First-principles data

Within r²SCAN-D4//ωB97X-D3(BJ), the oxidative addition reaction PtCl2(CO)2 + H2S → PtH(SH)Cl2(CO)2 in the gas phase (remark: the same calculation in ωB97M-V missed its lab check on activation energies) is found to have a 298 K activation enthalpy for the singlet channel measured from the separated-reactant asymptote of 140.8 kJ/mol.
the gas-phase abstraction YCl3 + CH3 → YCl2 + CH3Cl was studied in CCSD(T)//ωB97X-D3(BJ) (remark: the same calculation in ωB97M-V missed its lab check on activation energies; the saddle lies below the separated products; a large T1 diagnostic; its basis overbinds saddles with such heavy atoms, so the barrier is probably too low), where its enthalpy of activation at 298 K (doublet pathway, from separated reactants) equals 143.1 kJ/mol.
the gas-phase reaction Nb(CH$_{3}$)$_{3}$Cl$_{2}$ + N$_{2}$H$_{4}$ → Nb(NH$_{2}$NH)(CH$_{3}$)$_{3}$Cl + HCl was studied in PBE0-D3(BJ)//ωB97X-D3(BJ) (remark: the same calculation in ωB97M-V missed its lab check on activation energies; a lower saddle may exist; a far lower saddle may exist), where its 298 K activation enthalpy for the singlet channel measured from the separated-reactant asymptote equals 19.4 kJ/mol.
the bimolecular oxidative-addition reaction between Pt(CH$_{3}$)$_{2}$(CO)(g) and SiH$_{2}$Cl$_{2}$(g) producing Pt(SiH$_{2}$Cl)(CH$_{3}$)$_{2}$Cl(CO)(g) was studied in PW6B95-D3(BJ)//ωB97X-D3(BJ) (remark: the same calculation in ωB97M-V missed its lab check on activation energies), where its 298 K activation enthalpy for the singlet channel measured from the separated-reactant asymptote equals -22.4 kJ/mol.
Within CCSD(T)//ωB97X-D3(BJ), the vapor-phase conversion of Ga(CH$_{3}$)$_{3}$ and SiF$_{4}$ into Ga(CH$_{3}$)$_{2}$F and SiF$_{3}$CH$_{3}$ by exchange of ligands (remark: not checked against measurements; its basis overbinds saddles with such heavy atoms, so the barrier is probably too low) is found to have a 298 K activation enthalpy for the singlet channel measured from the separated-reactant asymptote of 83.4 kJ/mol.
the vapor-phase conversion of SiH(CH$_{3}$)$_{3}$ and SiH$_{4}$ into SiH$_{2}$(CH$_{3}$)$_{2}$ and SiH$_{3}$CH$_{3}$ by exchange of ligands was studied in r²SCAN-D4//ωB97X-D3(BJ) (remark: not checked against measurements), where its 298 K activation enthalpy for the singlet channel measured from the separated-reactant asymptote equals 275.5 kJ/mol.
the gas-phase protolysis Ru(acac)2(CO)2 + HCl → Ru(acac)Cl(CO)2 + Hacac (Hacac: acetylacetone (enol), acac: acetylacetonate) was studied in r²SCAN-D4//ωB97X-D3(BJ) (ωB97X-V for some structures) (remark: the same calculation in ωB97M-V missed its lab check on activation energies), where its 298 K activation enthalpy for the singlet channel measured from the separated-reactant asymptote equals 70.7 kJ/mol.
Within PW6B95-D3(BJ)//ωB97X-D3(BJ), the gas-phase reaction Al(C$_{2}$H$_{5}$)$_{2}$(NH$_{2}$) + NH$_{3}$ → Al(C$_{2}$H$_{5}$)(NH$_{2}$)$_{2}$ + C$_{2}$H$_{6}$ (remark: the same calculation in ωB97M-V missed its lab check on activation energies) is found to have a 298 K activation enthalpy for the singlet channel measured from the separated-reactant asymptote of 32.1 kJ/mol.